Computed values

Calculations on the binding of the C<sub>2</sub>H<sub>4</sub>NO<sub>2</sub>⁻ anion to [Sr(H<sub>2</sub>O)<sub>9</sub>]²⁺ yielding [Sr(C<sub>2</sub>H<sub>4</sub>NO<sub>2</sub>)(H<sub>2</sub>O)<sub>7</sub>]⁺ + 2 H<sub>2</sub>O in water (ligand, in any protonation state: glycinate) with LC-ωPBE-D3(BJ)/SMD//B3LYP-D4 with no outer waters (remark: the same calculation in ωB97M-V/SMD missed its lab check; the method's mean absolute error on like measurements is 8.8 log units) yield a log10 of the binding constant at 25 °C of 5.4. With r2SCAN, we obtain for H at an interstitial site in amorphous In-Ga-Zn oxide (In:Ga:Zn = 3:2:1 at. ratio) (174-atom sample no. 5) (remark: a learned potential made the glass; not checked against measurements) a mean energy over all O sites, relative to the most stable form found (charge +1) of 0.58 eV and a standard deviation of the energy over all O sites (charge +1) of 0.34 eV. Calculations on a slab model of the tetragonal Hf<sub>0.5</sub>Zr<sub>0.5</sub>O<sub>2</sub> (001) surface (P42/nmc, free-standing, 6 cation layers) (indexed on a 3.6 × 3.6 × 5.2 Å cell, Hf and Zr in alternate planes, with 1 × (O replaced by 2 F) on each face per 26 Å² cell) with HSE06 on r2SCAN+rVV10 geometries (remark: not checked against measurements) yield an energy of the crystal that it was cut from relative to the bulk monoclinic (P21/c) phase of 124.3 meV per cation. With r2SCAN + transition-state theory with a kT/h prefactor, we obtain for Si dangling bond back-bonded to one Ge, one O and one Si near the interface of HfO<sub>2</sub>/SiO<sub>2</sub> on Si<sub>0.5</sub>Ge<sub>0.5</sub>(001) pseudomorphically strained to Si (0.7 Å into the Si0.5Ge0.5 from interface 1, the upper (001) face of Si0.5Ge0.5 against SiO2, total charge 0, reaction: Si• + HF → Si-F + H) (remark: one path at one site in one model; the released atom ends up bonded, not free; not checked against measurements) a log10 of the zero-point-corrected forward rate per second (at 125 °C) of 1.7, a log10 of the zero-point-corrected forward rate per second (at 400 °C) of 6.5, a log10 of the zero-point-corrected reverse rate per second (at 125 °C) of -9.0 and a log10 of the zero-point-corrected reverse rate per second (at 400 °C) of 0.2. With rev-vdW-DF2 on r2SCAN+rVV10 geometries, we obtain for one N2 molecule in glassy Ta<sub>2</sub>O<sub>5</sub> (at one cell's bottleneck, in a ring of 5 Ta and 5 O atoms, centred 1.31 Å from the nearest atom of the undisturbed glass, closest contact N to O 2.41 Å) (remark: not checked against measurements; a learned potential made the glass; bonds of the glass change) a barrier to permeation (highest point of the easiest path through the glass, relative to the free gas) of 3.32 eV and a barrier to diffusion (highest point of the easiest path through the glass, relative to the lowest site) of 3.62 eV. Calculations on gaseous Ti(NH2)2⁻ (doublet, anion of: diamidotitanium) with ωB97M-V//ωB97X-D3(BJ) yield an electronic energy of the quartet relative to the doublet of 0.49 eV. With r2SCAN, we obtain for a vacancy–tin defect pair (V<sub>N</sub>–Sn<sub>Ga</sub>) in alpha-GaN (charge +2, atom: Sn with 3 N at 2.10 to 2.11 Å, part of the defect) (remark: the vacancy's electrons may be shared out unevenly) a Bader charge of Sn (ground state) of 1.22 e. Calculations on gaseous GaF3(PMe3) with PBE0-D3(BJ) yield a Ga-F distance (centre to ligand) of 1.761 Å, a Ga-P distance (centre to ligand) of 2.386 Å, an intrinsic atomic orbital charge on the central Ga of 1.27 e and a Bader charge on the central Ga of 1.92 e. With r2SCAN+rVV10, we obtain for single Mn atom on freestanding 1H-WS<sub>2</sub> monolayer with two adjacent S vacancies in the top S layer (where it lands from above) a Bader charge of Mn of 0.61 e, a Hirshfeld moment of Mn of 3.86 μB, a net spin moment of 3 μB and a shortest Mn-W distance of 2.60 Å. With ωB97M-V//r2SCAN+rVV10, we obtain for H<sub>2</sub>S on the chlorinated monoclinic HfO<sub>2</sub> (-111) surface (Cl: 2.3 terminal, 6.9 bridging per nm²) (coverage 0.76 per nm², intact) (remark: not checked against measurements) an adsorption energy (negative if bound) of -0.27 eV. Calculations on H<sub>2</sub>O(ads) on TiN(100) with N/Ti termination with RPBE//rev-vdW-DF2 (remark: the same calculation in rev-vdW-DF2 missed its lab check) yield an adsorption energy (negative if bound) of -0.19 eV. Calculations on gaseous SiI2 (name: diiodosilylene) with B2GP-PLYP-D3(BJ)//ωB97X-D3(BJ) yield a vertical ionization energy of 8.81 eV and an adiabatic ionization energy of 8.59 eV.